First-principles data

DFT-PBEsol gives V2In in I4/mmm a lowest zone-center optical phonon frequency (negative if imaginary) of 164.2 cm-1, a ρab (phonon-limited, 300 K) of 11.67 μΩ cm, a c-axis electron-phonon resistivity at 300 K of 78.55 μΩ cm, an electron-phonon coupling strength λ of 0.257 and a mean free path of electrons at 300 K of 7.519 nm.